Calculated properties

When Sr3Zn4Al2 (space group C2/m) is calculated with r²SCAN, the elastic constant (C46) is -6.6 GPa.

When Na2CaNbF8 (space group I-4m2) is calculated with r2SCAN shifted to the HSE06 gap, the calculated onset above band gap is 0.10 eV, the onset of direct absorption at 10 per μm is 6.92 eV, the direct absorption at 589 nm is 0.00 per μm and the efficiency of an ideal solar cell 0.5 μm thick by direct absorption is 3.0 %.

When MgTi2CoIr2Al2 (space group P-4m2) is calculated with r²SCAN (remark: metallic, and in good metals electrons carry most of the heat), the bulk over shear modulus is 1.92, the longitudinal sound speed is 5.78 km/s, the transverse sound speed is 3.21 km/s, the mean sound speed is 3.57 km/s, the Debye temperature is 438 K and the minimum lattice thermal conductivity is 1.2 W/(m K).

When YbTcSi2O7 (space group C2) is calculated with r²SCAN, the energy of formation is -2.74 eV/atom.

When Tl2YInCl6 (space group R3) is calculated with r2SCAN+rVV10 shifted to the HSE06 gap, the refractive index at 589 nm (across c) is 2.05 and the refractive index at 589 nm (along c) is 2.06.

When RbNa3Ca4Br12 (space group Im-3) is calculated with r2SCAN+rVV10, the electrons per atom (filled shells, Rb 4p) is 6.0, the band centre from the valence band top (filled shells, Rb 4p) is -9.00 eV, the electrons per atom (filled shells, Br 4p) is 5.8 and the band centre from the valence band top (filled shells, Br 4p) is -0.97 eV.

We ran r²SCAN on AuSn2As (space group R-3m) and found that its electrons per atom (filled shells, As 4s) is 1.7, its band centre from the Fermi level (filled shells, As 4s) is -10.76 eV, its electrons per atom (filled shells, As 4p) is 3.5 and its band centre from the Fermi level (filled shells, As 4p) is -3.22 eV.

When MnCu3 (space group Pm-3m) is calculated with r²SCAN, the permittivity at 633 nm (ε1) is 1.1 and the permittivity at 633 nm (ε2) is 13.

When SrCr(PO4)2 (space group C2/m) is calculated with r2SCAN+U, the field gradient Vzz (Sr) is -8.17 ×10²¹ V/m², the field gradient's asymmetry (Sr) is 0.24, the quadrupole coupling size (Sr) is 60.3 MHz, the highest NQR line (Sr) is 9.99 MHz, the field gradient Vzz (Cr) is 6.87 ×10²¹ V/m² and the field gradient's asymmetry (Cr) is 0.69.

We ran r2SCAN+rVV10 on RbCuCrTe2S (space group P21/m) and found that its nearest neighbours (Cr–S) is 2.38 Å, its nearest neighbours (Cu–Te) is 2.55 Å and its nearest neighbours (Rb–S) is 3.28 Å.

When V2Rh3 (space group Immm) is calculated with r²SCAN, the colour CIELAB (L*) is 87, the colour CIELAB (a*) is -2, the colour CIELAB (b*) is -1 and the colour CIELAB (C*) is 2.

We ran r²SCAN on Pu5Ga3 (space group I4/mcm) and found that its nearest neighbours (Ga–Ga) is 2.71 Å, its nearest neighbours (Pu–Pu) is 2.71 Å and its nearest neighbours (Pu–Ga) is 3.05 Å.

When Rb3CeY2Te6 (space group C2/m) is calculated with r2SCAN+rVV10, the energy of formation is -1.66 eV/atom.

When HfRuIn5 (space group P4/mmm) is calculated with r²SCAN, the unscreened plasma energy of free electrons is 4.72 eV, the least unscreened plasma energy over polarisations is 4.22 eV, the lowest plasmon is 12.68 eV, the sunlight absorbed by an opaque piece is 45 %, the daylight through a 10 nm film is 27 % and the width of hyperbolic range is 0.00 eV.

We ran r²SCAN on Fe3Co5 (space group Im-3m) (remark: metallic, and in good metals electrons carry most of the heat) and found that its bulk over shear modulus is 1.80, its longitudinal sound speed is 6.44 km/s, its transverse sound speed is 3.64 km/s, its mean sound speed is 4.05 km/s, its Debye temperature is 537 K and its minimum lattice thermal conductivity is 1.5 W/(m K).

When Tb3Rh3Ga8 (space group Immm) is calculated with r²SCAN, the mean Bader basin volume (Tb) is 17.0 Å³, the mean Bader basin volume (Rh) is 19.3 Å³ and the mean Bader basin volume (Ga) is 17.6 Å³.